Q: What does r2SCAN+rVV10 give for the etch step XeF2(g) → F (on 3 Ta) + XeF (near the surface, with no covalent bond to it) (XeF2 breaking its Xe-F bond) on Ta-terminated θ-TaN(0001) surface, free of adsorbates (0.89 nm² slab cell) (remark: its electronic state is in doubt; the surface is metastable, as it has a lower form)?
A: The reaction ZPE change, ΔZPE_rxn (product minus separated reactants) is 0.01 eV.

Q: What does r2SCAN give for a Si dangling bond (backed by three Si, a centre of the Pb family) near the interface of interface between SiO2 and Si(110) (0.9 Å into the Si from interface 1, total charge 0, reaction: Si• + NH3 → Si-NH2 + H) (remark: one path at one site in one model; the bonds that change differ from those named; the released atom ends up bonded, not free; the products have a lower arrangement; only H's modes are counted; not checked against measurements)?
A: The reaction-energy shift from zero-point motion for ¹H is -0.115 eV and the zero-point energy correction to the reaction energy, with deuterium is -0.081 eV.

Q: What does r2SCAN+rVV10 give for the reaction Si-O + HBr → Si-Br + H-O of one molecule with one Si-O bond in HfSiO4 glass (one typical bond, r = 1.62 Å, θ(Si–O–Si) = 138°, nearest neighbors of attacked Si: 4 O, of leaving O: 2 Si) (remark: a learned potential made the glass; other bonds change too)?
A: The ΔE_ZPE for the reaction (starting from the free gas and the empty glass) is 0.15 eV.

Q: What does r2SCAN+rVV10 give for the reaction Zn-O + NH3 → Zn-NH2 + H-O of one molecule with one Zn-O bond in amorphous ZnSnO3 (at one 1.92 Å bond picked for a low transition state, with the attacked Zn bonded to 4 O, and the leaving O to 2 Zn and 1 Sn at angles of 123° and 125° to the bond) (remark: a learned potential made the glass; other bonds change too; the attacked bond doesn't fully break)?
A: The ΔE_ZPE for the reaction (starting from the free gas and the empty glass) is 0.12 eV.

Task: estimate the r2SCAN+rVV10 result for the etch step NF3(g) → 2 F (each on 1 W) + NF (on 1 W) (NF3 breaking its N-F bond) on bare tetragonal W2N(001), of the β-Mo2N type (1.46 nm² cell) (remark: the surface is metastable, as it has a lower form).
Answer: reaction ZPE change, ΔZPE_rxn (product minus separated reactants) 0.03 eV

Task: estimate the r2SCAN+rVV10 result for the etch step (*NH)3SiF + HF(g) + NH3(g) → (*NH)2SiF2 + *NH2 + NH3(g) (HF breaking the Si-N back bond, with NH3 as the proton's relay; NH in place of three of the site's O neighbours) on hydroxylated α-cristobalite SiO2(101) with 4.9 single silanols per nm² (1.63 nm² slab cell).
Answer: zero-point energy correction to the reaction energy, from separated reactants to separated products 0.13 eV

Q: What does r2SCAN+rVV10 give for the reaction Mo(CO)6 → Mo(CO)5* + CO* (dissociative adsorption) on uncovered Ir(111) surface (in-plane supercell area 1.02 nm²) (remark: other bonds change too)?
A: The difference in zero-point energy between the product and the separated reactants (product minus reactants) is -0.02 eV.

Q: What does r2SCAN+rVV10 give for the ligand transfer F* + Zn(CH3)2 → CH3* + ZnF(CH3), which hands CH3 to a top Sc atom (originally bonded to 5 F) on 5-fold site on the ScF3(100) surface (1.62 nm² slab cell) (remark: the product has a lower form)?
A: The zero-point energy correction to the reaction energy, from separated reactants to separated products is -0.04 eV.

Q: What does r2SCAN+rVV10 give for the reaction Si-O + NH3 → Si-NH2 + H-O of one molecule with one Si-O bond in BSG dielectric containing four boron atoms per 15 silicon atoms (represented by Si30B8O72) (for a single site chosen for its low-energy transition state, bond length 1.62 Å, the Si under attack bound to 4 O and the departing O to 1 B and 1 Si at 126° to that bond) (remark: the glass is a bond-switching model; other bonds change too)?
A: The ΔE_ZPE for the reaction (starting from the free gas and the empty glass) is 0.12 eV.

Task: estimate the r2SCAN+rVV10 result for the etch step (*Si)(*SiH)2SiF + F(g) → (*SiH)2SiF2 + *Si• (F• breaking the Si-Si back bond) on Si(110), with one H on each top Si atom (1.25 nm² cell).
Answer: ΔE_ZPE for forming the product from the separated reactants 0.06 eV

Task: estimate the r2SCAN+rVV10 result for the etch step F2(g) → F (on the site's neighbour Ge) + F (on the site's own Ge), with the surface's Ge-Ge (the named bond) parted (the first reaction of F2 near the Ge-Ge chain bond of (*Ge)(*GeH)2GeF) on H-covered Ge(110) with one adatom bound to each topmost Ge (A_cell = 1.36 nm²).
Answer: ΔE_ZPE for forming the product from the separated reactants 0.07 eV

Q: What does r2SCAN+rVV10 give for the etch step (*F)(*S)(*SH)ZnF → the surface without it + ZnF2(g) (ZnF2 leaving; once the site has reacted with 2 HF) on bare zinc-blende ZnS(110) (1.22 nm² cell)?
A: The ΔZPE for the step to the separated products is -0.01 eV.

Q: What does r2SCAN+rVV10 give for the etch step (*N)2(*NH)Si(NH2) + HCl(g) → (*N)2(*NH)SiCl + NH3(g) (HCl replacing NH2) on β-phase Si3N4(0001) with mixed surface termination, 6.0 NH2 plus 6.0 NH per nm² (1.50 nm² slab cell)?
A: The zero-point energy correction to the reaction energy, from separated reactants to separated products is 0.06 eV.

Task: estimate the r2SCAN+rVV10 result for the etch step *AlCl2 + HCl(g) → *AlCl2-Cl + H (on 1 Cl) (HCl splitting its H-Cl bond; once the site has reacted with 2 HCl) on Al2O3(1-102) (α phase, clean surface) (A_cell = 1.22 nm²) (remark: other bonds change too; the product isn't quite the equation's).
Answer: ΔE_ZPE for forming the product from the separated reactants 0.04 eV

Q: What does r2SCAN+rVV10 give for the reaction Cl* + H* → HCl(g) (recombinative desorption) at two top atoms that face each other across a trough (Al-Cl and As-H) on (110) face of AlAs, otherwise bare (A_cell = 1.36 nm²)?
A: The ΔZPE (reactants → separated products) is -0.06 eV.